crystal & symmetry & system & method & remark & result \\
\hline
Co(0001) (clean surface) & - & surface Co atom (bonded to 9 Co, and to C of the adsorbate; level with the adsorbate-free surface's top heavy atom) beside reacted thiophene (rearranged), adsorbed at a surface density of 1.19 × 10¹⁴ per cm² & r²SCAN ΔSCF on r²SCAN+rVV10 geometries & its lab check passed, but had no case like this; other products may be lower; about the mean of a spin-split line & XPS chemical shift of Co 2p3/2 from the substrate component 0.00 eV; initial-state Co 2p3/2 chemical shift referenced to the substrate signal -0.06 eV; final-state relaxation term in BE(Co 2p3/2) − BE(substrate Co 2p3/2) 0.06 eV \\
elementary step CHCHCCHCH* → CHCHCCHC* + H* over the silicon-terminated (021) facet of C49-phase TiSi₂ (axis convention a < c < b) & - & - & optB88-vdW//rev-vdW-DF2 & the same calculation in rev-vdW-DF2 missed its lab check & activation energy from the adsorbed reactant 0.76 eV \\
amorphous multicomponent oxide with In, Ga and Zn cations in a mole ratio of 4:2:3 & - & In atom (neighbours O at 2.06, 2.10, 2.11, 2.17 and 2.22 Å; nearest metal In at 3.24 Å; 4.01 Å from the defect) at an O vacancy (charge +1; the missing O was bonded to 2 In and 1 Ga; nearest metals Ga at 1.7 Å, In at 2.0 Å, In at 2.1 Å, In at 3.1 Å and Ga at 3.2 Å) & HSE06 on r²SCAN geometries & a learned potential made the glass; this form is never the stable one in HSE06 & s-projected atomic spin population (PAW sphere) 0.006 electrons; p spin population ρp inside the atom's PAW sphere 0.004 electrons; local d spin magnetization in the PAW sphere 0.001 electrons \\
C in place of one Pd atom 4.5 Å below the Pd(111) surface & - & C relaxes off the site & r²SCAN+rVV10 on rescaled rev-vdW-DF2 geometries & the same calculation in rev-vdW-DF2 missed its lab check on pure metals & substitution energy of C for Pd (C referenced to gas-phase CH₄ minus 2 H₂, Pd to solid Pd) 2.79 eV \\
α-quartz SiO₂ & - & substitutional N impurity at the O site, N↑ − N↓ equivalent to 1 μB at q = 0 and 0 μB at q = -1 & DD-r²SCAN & - & ε(0/−1) − Ev 5.64 eV; Ec − ε(0/−1) 4.94 eV \\
antipolar orthorhombic (Pbca) HfO2 with Si on 6.25% of the cation sites & - & clamped to the polar phase's (111) plane at +1% biaxial strain, in its own lowest orientation, one quasi-random Hf30Si2O64 cell & DFT-r2SCAN & not checked against measurements & relative energy with respect to the ferroelectric Pca2_1 film 34.1 meV per formula unit \\
bare Ru(0001) & - & Ni atom (in C3NiO3; bonded to 3 C, and to 3 Ru of the surface) of the adsorbed product of the step Ni(CO)4 → Ni(CO)3* + CO*, coverage 0.99 per nm² & RPBE ΔSCF on r²SCAN+rVV10 geometries & not checked against measurements; the product may have lower forms; less sure for a transition metal in a compound & ΔBE(Ni 2p3/2) vs. Ni bonded to 4 C in gas-phase Ni(CO)₄, after adding the work function Φ of the adsorbate-free surface -4.12 eV \\
organosilicate glass (SiCOH) with two methyl groups to three Si (modelled as Si27C18O45H54) & - & reaction Si-O + HCl → Si-Cl + H-O of one molecule with one Si-O bond, at one 1.62 Å bond picked as typical, with the attacked Si bonded to 3 O and 1 C, and the leaving O to 2 Si at an angle of 150° to the bond, with the molecule beside it, before it reacts & r²SCAN+rVV10 & the glass is a bond-switching model & distance of the departing oxygen atom from the attacked silicon atom 1.62 Å; distance from the molecule-derived Cl to the attacked Si site 5.62 Å; distance of the transferred hydrogen atom from the molecule's chlorine atom 1.31 Å; distance between the leaving-group oxygen and the transferring hydrogen 6.14 Å \\
InGaZnO₄ & P2/m & Zn vacancy neighboring a substitutional Al impurity at the Ga site, Ga and Zn ordered in rows, charge -2, atom: Al with 5 O at 1.76 to 2.10 Å, part of the defect & PBEsol ΔSCF on r²SCAN geometries & such values missed their lab check, which had only other elements & Al 2p core-level binding energy shift relative to substitutional Al on the Ga site in charge state 0 -0.80 eV \\
amorphous Al2O3 with 7.2 F per nm² & - & surface F atom (bonded to Al, and to Zr of the adsorbate; 0.3 Å above the adsorbate-free surface's top heavy atom) beside intact adsorbed ZrCl4, coverage 0.90 per nm² & PBEsol ΔSCF on r²SCAN+rVV10 geometries & its lab check passed, but had no case like this; one small patch, and a learned potential made the glass; the surface is metastable, as it has a lower form; a bond of the surface opens & F 1s binding energy (referenced to the vacuum level of the adsorbate-free surface, calibrated to one measured line) 691.71 eV \\
amorphous multicomponent oxide with In, Ga and Zn cations in a mole ratio of 3:2:1 & - & Zn atom (bonded to 5 O; 3.65 Å from the defect) at an O vacancy holding one H (charge +1; as H on metal; the missing O was bonded to 3 In and 1 Ga; nearest metals Ga at 2.1 Å, In at 2.2 Å, In at 2.3 Å, In at 2.6 Å and Zn at 3.6 Å) & DFT-r2SCAN & not checked against measurements; a learned potential made the glass; without the cell's charged background, about 0.2 eV higher per unit of positive charge; with the core hole its sign may differ & initial-state Zn 1s core-level shift (CLS) from the mean Zn binding energy in the defect-free film 0.09 eV; initial-state Zn 1s core-level binding energy shift relative to the same atom in the defect-free structure 0.04 eV \\
AbA/CaC/AbA-stacked 3-layer MoS₂ & - & stacking order: bottom → top, anions: uppercase & DFT (LDA) & not checked against measurements; the LDA lacks long-range dispersion & interlayer E_bind (per interface) 12.67 meV/Å² \\
AlBr(ads) → Al(ads) + Br(ads) on Al₃Ta(110) (Al termination) & - & - & rev-vdW-DF2 & the saddle is mainly another motion than the bond's breaking & length of the breaking Al-Br bond in the transition state 2.42 Å; rigid-slab imaginary frequency at the first-order saddle point, given as a positive number 26 1/cm; net Bader charge of the adsorbate at the transition state -0.31 e; zero-point vibrational energy correction to the forward reaction barrier -0.02 eV \\
initial complex formed between Mo(CO)₅ and CH₃CH₂I in the gas phase before the oxidative-addition step that yields Mo(C₂H₅)I(CO)₅ & - & multiplicity = 1 & r²SCAN-D4//ωB97X-D3(BJ) & not checked against measurements & ΔH_298 with respect to the isolated reactants -91.9 kJ/mol \\
gaseous Ir(MeCp)(cod) & - & name: (1,5-cyclooctadiene)(methylcyclopentadienyl)iridium & ωB97M-V//ωB97X-D3(BJ) & - & C 2p weight in the hole orbital created by vertical ionization 71 %; Ir 5d weight in the hole orbital created by vertical ionization 20 %; H 1s weight in the hole orbital created by vertical ionization 5 %; root-mean-square (RMS) radius of the orbital from which the electron is removed in vertical ionization 2.3 Å \\
decomposition of adsorbed cyclic CH(SiH₃)CHCHCHCH to adsorbed cyclopentadienyl and adsorbed SiH₃ on the silicon-terminated (011) surface of PtSi (axes ordered b < a < c) & - & - & optB88-vdW//rev-vdW-DF2 & the same calculation in rev-vdW-DF2 missed its lab check & activation energy from the adsorbed reactant 1.51 eV; energy of the activated complex relative to the reactant in the gas phase -0.52 eV \\
hydrogen interstitial (H_i) in the vicinity of the Al₂O₃–4H-SiC(0001) interface & - & 2.5 Å into the 4H-SiC from interface 1, the Si face, (0001), of 4H-SiC against Al2O3, bonded to 1 C + 1 Si at charge +1, bonded to 3 Si at charge -1, Fermi level at the VBM of 4H-SiC, against H2 molecules & DFT-HSE06 & one site in one model; not checked against measurements & E_form(q = 0) 2.99 eV; E_form(q = -1) 4.28 eV \\
gaseous WO(OMe) & - & name: methoxooxotungsten & binary-encounter-Bethe (BEB) theory on Hartree-Fock orbitals with an ωB97M-V threshold & not checked against measurements; Hartree-Fock's electronic state may differ from DFT's & rate coefficient for ionization by electron impact (Maxwell–Boltzmann distribution, k_BT_e = 2 eV) 2.9e-16 m³/s; rate coefficient for ionization by electron impact (Maxwell–Boltzmann distribution, k_BT_e = 3 eV) 2.1e-15 m³/s; rate coefficient for ionization by electron impact (Maxwell–Boltzmann distribution, k_BT_e = 5 eV) 1.3e-14 m³/s; rate coefficient for ionization by electron impact (Maxwell–Boltzmann distribution, k_BT_e = 10 eV) 6.7e-14 m³/s \\
HfSiO₄ & I4₁/amd & substitutional Ti impurity at the Si site & DFT-r2SCAN & - & nearest-neighbour Ti–O distance, charge state 0 1.79 Å; Ti off-site displacement, q = 0 0.00 Å; nearest-neighbour Ti–O distance, charge state -1 1.85 Å; Ti off-site displacement, q = -1 0.00 Å; nearest-neighbour Ti–O distance, charge state -2 1.90 Å; Ti off-site displacement, q = -2 0.03 Å \\
CoSi & P213 & W on Si's site & RPBE & not checked against measurements & defect formation energy relative to the lowest-energy W site at the Co-rich limit where a native defect becomes spontaneous 0.00 eV; defect formation energy relative to the lowest-energy W site at the Si-rich limit where a native defect becomes spontaneous 1.49 eV; E_f − E_f,min for W sites at mid-range chemical potentials 0.00 eV \\
InAs (F-43m) with Sn replacing 3.12% of the In atoms (5.6×10²⁰ cm⁻³) & - & periodically arranged neutral impurities, cell dimensions from r2SCAN+rVV10 for the undoped crystal, no spin-orbit interaction & TASK on r²SCAN geometries & not checked against measurements & electron Fermi energy (EF − Ec) from the unperturbed host band structure at the same carrier concentration 1.256 eV; N(EF) of the undoped host with rigid bands filled to the same electron concentration 3.1e+21 per eV per cm³ \\
gas-phase reaction MoCl2(OH)3 → MoCl(OH)3 + Cl & - & - & a collision-limit estimate on PBE0-D3(BJ) & not checked against measurements & upper bound on log10(k∞/s⁻¹) at 200 °C -12.2; upper bound on log10(k∞/s⁻¹) at 300 °C -7.2; upper bound on log10(k∞/s⁻¹) at 400 °C -3.7 \\
m-HfO₂ (001) slab in vacuum (P21/c, 2 cation layers) & - & exchange of one O for 2 F on both faces, 2 per face per 26 Å² cell & r²SCAN on r²SCAN+rVV10 geometries & not checked against measurements & surface energy γ (mean of both faces, relative to the crystal and free HF and H2O at 0 K) -1.11 J/m2; ΔE vs. bulk m-phase (P21/c) and free HF and H₂O at 0 K -915.5 meV per cation; ΔE_rxn per O exchanged for 2 F (clean-slab reference, HF consumed, H₂O formed, negative if favored) -2.570 eV; magnitude of the vacuum-level step across the film 0.00 eV \\
gas-phase ion-pair formation e⁻ + Ru(allyl)Cl(CO)2 → Ru(allyl)Cl(CO)⁻ + CO⁺ + e⁻ & - & - & r²SCAN-D4//ωB97X-D3(BJ) & not checked against measurements & thermochemical threshold at 0 K 13.57 eV \\
perovskite-phase SrTiO₃ & - & (110) film with in-plane lattice fixed to that of SrMoO₃, P1 symmetry, a ≤ b in pseudocubic axes, single domain, fixed strain, 0 K & DFT-PBEsol & the same calculation in r2SCAN+rVV10 missed its lab check; seems to include a switch that may be irreversible; the cell is polar, so this may be a frozen ferroelectric's response; r2SCAN+rVV10 missed a lab check of how strain shifts anatase's soft mode; omits the quantum motion that keeps real SrTiO3 non-polar & induced out-of-plane polarisation at a field of 1 MV/cm, in the softer sense 25.73 μC cm⁻²; capacitive energy density at 1 MV/cm (E ⊥ film plane, softer bias direction) 5.56 J/cm³ \\
Cu & Fm3̄m & substrate-free layer, 0.54 nm thick, parallel to the (100) plane, 3 ML thick & DFT-r2SCAN & - & relaxed interlayer spacing d_1,2 (layers numbered from the top) 1.744 Å; relaxed interlayer spacing d_2,3 (layers numbered from the top) 1.744 Å \\
tetragonal (P42/nmc) Hf0.5Zr0.5O2 with Mo on 12.5% of the cation sites and compensating vacancies on 6.25% of the cation sites & - & stress-free, one quasi-random Zr14Hf12Mo4O64 cell & HSE06 on r²SCAN+rVV10 geometries & the same calculation in r2SCAN+rVV10 missed its lab check; the tetragonal cell is distorted, and is tetragonal only on average & ΔE relative to the polar Pca2_1 phase -19.6 meV per formula unit \\
isolated neutral In–Ta diatomic system & - & energy: CM frame, scattering: classical, potential: repulsive part, state: lowest found & scalar-relativistic PBE0 & not checked against measurements & elastic momentum-transfer cross section Qm at 100 eV 5.46 Å²; elastic momentum-transfer cross section Qm at 300 eV 3.50 Å²; elastic momentum-transfer cross section Qm at 1000 eV 2.02 Å²; elastic momentum-transfer cross section Qm at 3000 eV 1.14 Å² \\
one Sn atom filling a single Ru vacancy 4.3 Å beneath the Al-terminated (100) facet of RuAl & - & - & rev-vdW-DF2 & - & height of Sn relative to the top atomic plane of the clean surface -4.26 Å; off-center displacement of Sn 0.04 Å; distance between Sn and the closest Al atom 2.78 Å; distance between Sn and the closest Ru atom 2.90 Å; Bader effective charge of Sn -0.43 e; largest atomic displacement in the host lattice 0.24 Å \\
V_O–S complex near the a-Al₂O₃/a-InGaZnO₄ interface & - & in the amorphous Al₂O₃, 0.4 Å away from interface 2 & DFT-r2SCAN & one site in one model; shallow levels aren't counted; includes a wider rearrangement of the stack & stable charge state q for any EF in the a-InGaZnO₄ gap 2 e \\
surface step CH₃C(CH₃)C(CH₃)CH₃(ads) → CH₃C(CH₂)C(CH₃)CH₃(ads) + H(ads) on CsCl-structured RuSi(110) with mixed Ru/Si termination & - & - & optB88-vdW//rev-vdW-DF2 & the same calculation in rev-vdW-DF2 missed its lab check & activation energy from the adsorbed reactant 0.95 eV; energy of the activated complex relative to the reactant in the gas phase 0.16 eV \\
Y_Al point defect close to the interface of amorphous Al₂O₃ on amorphous In₃GaZn₂O₈ & - & 0.5 Å into the amorphous In3GaZn2O8 from interface 1, at a site bonded to 5 O, Fermi level at the VBM of amorphous In3GaZn2O8, against hcp Y and fcc Al & DFT-HSE06 & one site in one model; a hybrid's energy for a metal is a doubtful reference; not checked against measurements & E_form(q = 0) -0.53 eV \\